With HISS, we obtain for a two-dimensional crystal of orthorhombic Bi2Sb2S3Se3 (Pmc21) (1L) (remark: doubtful) an ionization potential of 6.20 eV.

With HSE06, we obtain for monoclinic Ag4Al3 (Cm) an average DOS within approximately ±0.2 eV of the Fermi level of 0.265 states/eV per atom.

With optB86b-vdW, we obtain for a neutral Cd vacancy (next to 2 S and 2 Se) in Cd2Zn4S3Se3 (Pmm2) (24-atom cell, from the pure elements) (remark: doubtful: it includes the strain energy of another functional's geometry) an E_form of 3.25 eV.

Calculations on the (100) surface of Fe2CoPdNi2 (C2/m) (3.8 Å film) with PBEsol+DMFT yield a largest persistent d-electron local moment in the paramagnet of 2.771 Bohr magnetons and a highest instantaneous on-site magnetic moment of the d electrons of 2.905 Bohr magnetons.

With LAK, we obtain for a neutral hydrogen interstitial in cubic Sc6Al2N (Fm-3m) (36-atom host supercell, chemical potentials taken from the elemental phases) (remark: doubtful: it includes the strain energy of another functional's geometry) an E_form of -0.60 eV.

Calculations on tetragonal TaRhZn2 (P4mm) with r2SCAN yield a unit-cell edge length a of 2.985 Å and a unit-cell parameter c of 6.628 Å.

With PET-OMat-S (machine-learned potential), we obtain for trigonal Mo2Ru3Ni (P3m1) a single-crystal elastic constant C44 of 106.8 GPa, a polycrystalline Poisson's ratio ν (Hill average) of 0.323, a polycrystalline P-wave velocity of 5.912 km s⁻¹, a polycrystalline transverse sound velocity of 3.021 km s⁻¹ and a θD from the mean sound velocity of 417.9 K.

Calculations on a (110) film of Sc2FePt (about 11 Å thick, with Co for the outermost Fe) with r2SCAN yield a WF of 3.95 eV.

With HSE06, we obtain for a neutral hafnium-on-zirconium antisite defect in a sheet of Hf3Zr2Se10 (30-atom simulation cell) a theoretical maximum bandgap in the neighbourhood of the Fermi energy of 1.090 eV and a theoretical energy gap between occupied and unoccupied states of 1.090 eV.

With r2SCAN, we obtain for substitutional carbon on the nitrogen site in tetragonal LiCa2NSe (P4/mmm) (1 of 8 replaced) a ΔE_sub of 3.97 eV.

With rev-vdW-DF2, we obtain for hexagonal La2Rh3Ge(10-10) surface (P63/mmc) (14.6 Å thick film) a WF of 3.16 eV.

With r2SCAN, we obtain for a neutral missing oxygen atom (site 8 of 8) in monoclinic NbV3O8 (Pm) (24-atom host supercell, chemical potentials taken from the elemental phases) (remark: doubtful: it includes the strain energy of another functional's geometry) an E_form of 4.93 eV.

With SCAN, we obtain for a neutral missing aluminum atom in huntite-type YbAl3B4O12 (40-atom host supercell, chemical potentials taken from the elemental phases) (remark: doubtful: it includes the strain energy of another functional's geometry) an E_form of 14.35 eV.

Calculations on substitutional phosphorus on the selenium site in tetragonal PbB2Se4 (I422) (1 of 16 replaced) with r2SCAN yield a theoretical maximum bandgap in the neighbourhood of the Fermi energy of 1.542 eV and a theoretical energy gap between occupied and unoccupied states of 0.090 eV.

With PBEsol, we obtain for monoclinic PtPdNi2SiGe3 (Pm) a heat of formation of -0.48 eV atom⁻¹.

With PBEsol, we obtain for substitutional vanadium on the scandium site in tetragonal Sc2TiSnN (P4/mmm) (1 of 12 replaced) a ΔE_sub of 1.65 eV.

Calculations on Hf3CoGa3 (C2/m) with HSE06 (remark: doubtful: it includes the strain energy of another functional's geometry) yield a heat of formation of -0.45 eV atom⁻¹.

Calculations on triclinic TaNbSn2S4Se4 (P-1) with HSE06+D3(BJ) (remark: doubtful: the cell and its end members may not have kept one structure) yield a ΔH_mix relative to NbSnS2Se2 (C2/m) and TaSnS2Se2 (C2/m) of -1.413 meV/atom.

With HSE06, we obtain for Zr substituting for Y (site 2 of 2) in Y3SnTe2 (C2/m) (1 in 15) (remark: doubtful: it includes the strain energy of another functional's geometry) a ΔE_sub of 1.75 eV.

With r2SCAN, we obtain for a (110)-oriented film of ScNi (~9 Å thick) an average DOS within approximately ±0.2 eV of the Fermi level of 0.583 states/eV per atom.

Calculations on orthorhombic BaZn2O3 (Immm) with r2SCAN+D3(BJ) yield a total (electronic + ionic) dielectric constant of 22.4.

Calculations on monoclinic IrSbAs (P21/c) with HSEsol yield a theoretical E_gap of 1.25 eV. Experimentally, IrSbAs (phase not stated) has a band gap of 0.4 eV (ceramic, approximate thermal gap, sintered sample, data up to 800 K, resistivity versus temperature).

Calculations on inverse trirutile WV2O6(001) surface (4.3 Å thick film) with PET-OMat-S (machine-learned potential) yield a surface energy γ of 1.52 J/m2.

With PBEsol, we obtain for a (110)-oriented film of YPdNiIn (thickness of about 9 Å, with substitution of the outermost In by Tl) a mean NN distance of 2.692 Å, a vertical distance between the top and bottom atoms of 7.331 Å and a shortest interatomic distance between a substituted site and the remainder of the film of 2.743 Å.